compound & space group & method & result \\
\hline
AlGaO3 & No. 33 & r2SCAN & elastic stiffness constant C11 355 GPa; elastic stiffness constant C12 165 GPa; elastic stiffness constant C13 135 GPa; elastic stiffness constant C22 328 GPa; elastic stiffness constant C23 138 GPa; elastic stiffness constant C33 336 GPa \\
AlGa7As8 & No. 216 & r2SCAN & elastic stiffness constant C11 117 GPa; elastic stiffness constant C12 50.9 GPa; elastic stiffness constant C44 60.0 GPa \\
Sr3BaGe2 & No. 26 & r2SCAN & elastic stiffness constant C44 16.4 GPa; elastic stiffness constant C55 23.5 GPa; elastic stiffness constant C66 15.9 GPa \\
Al4MnZnSe8 & No. 5 & r2SCAN and HSE06 & elastic stiffness constant C11 75.8 GPa; elastic stiffness constant C12 34.2 GPa; elastic stiffness constant C13 13.0 GPa; elastic stiffness constant C22 64.7 GPa; elastic stiffness constant C23 34.2 GPa; elastic stiffness constant C33 75.9 GPa \\
Na2PdS2 & Cmc21 & r2SCAN & elastic stiffness constant C11 127 GPa; elastic stiffness constant C12 26.5 GPa; elastic stiffness constant C13 25.1 GPa; elastic stiffness constant C22 56.0 GPa; elastic stiffness constant C23 34.6 GPa; elastic stiffness constant C33 52.8 GPa \\
Bi2AgYS5 & No. 36 & r2SCAN+rVV10 and r2SCAN & elastic stiffness constant C44 20.0 GPa; elastic stiffness constant C55 3.8 GPa; elastic stiffness constant C66 9.0 GPa \\
In2Cu2O5 & No. 33 & r2SCAN and HSE06 & elastic stiffness constant C44 54.8 GPa; elastic stiffness constant C55 77.5 GPa; elastic stiffness constant C66 32.2 GPa \\
CdP2 & Pna21 & r2SCAN & elastic stiffness constant C11 107 GPa; elastic stiffness constant C12 47.6 GPa; elastic stiffness constant C13 44.4 GPa; elastic stiffness constant C22 91.5 GPa; elastic stiffness constant C23 45.2 GPa; elastic stiffness constant C33 88.8 GPa \\
V4SnO12 & No. 5 & r2SCAN & elastic stiffness constant C11 85.3 GPa; elastic stiffness constant C12 41.0 GPa; elastic stiffness constant C13 21.9 GPa; elastic stiffness constant C22 60.1 GPa; elastic stiffness constant C23 23.1 GPa; elastic stiffness constant C33 92.2 GPa \\
Na6Pb3P4S16 & R3m & r2SCAN & elastic stiffness constant C11 46.4 GPa; elastic stiffness constant C12 17.6 GPa; elastic stiffness constant C13 13.7 GPa; elastic stiffness constant C33 41.3 GPa; elastic stiffness constant C44 13.5 GPa; elastic stiffness constant C14 -2.0 GPa \\
alpha-CuI2O6 & - & r2SCAN and HSE06 & elastic stiffness constant C44 31.4 GPa; elastic stiffness constant C55 30.4 GPa; elastic stiffness constant C66 18.8 GPa; elastic stiffness constant C15 14.2 GPa; elastic stiffness constant C25 1.3 GPa; elastic stiffness constant C35 7.4 GPa \\
CaMg2Al2N4 & Cm & r2SCAN & elastic stiffness constant C46 6.5 GPa \\
WO2(SeO3) & Cc & r2SCAN & elastic stiffness constant C11 66.3 GPa; elastic stiffness constant C12 19.3 GPa; elastic stiffness constant C13 49.7 GPa; elastic stiffness constant C22 67.7 GPa; elastic stiffness constant C23 13.7 GPa; elastic stiffness constant C33 210 GPa \\
VLiCs2O4 & No. 36 & r2SCAN & elastic stiffness constant C11 83.8 GPa; elastic stiffness constant C12 17.7 GPa; elastic stiffness constant C13 15.1 GPa; elastic stiffness constant C22 45.4 GPa; elastic stiffness constant C23 19.8 GPa; elastic stiffness constant C33 64.9 GPa \\
Sr2FeAl3O8 & P21 & r2SCAN+U and HSE06 & elastic stiffness constant C44 47.6 GPa; elastic stiffness constant C55 54.1 GPa; elastic stiffness constant C66 36.7 GPa; elastic stiffness constant C15 6.5 GPa; elastic stiffness constant C25 -2.6 GPa; elastic stiffness constant C35 0.7 GPa \\
AgBS2 & R3c & r2SCAN & elastic stiffness constant C11 66.8 GPa; elastic stiffness constant C12 36.3 GPa; elastic stiffness constant C13 26.6 GPa; elastic stiffness constant C33 27.1 GPa; elastic stiffness constant C44 5.2 GPa; elastic stiffness constant C14 2.5 GPa \\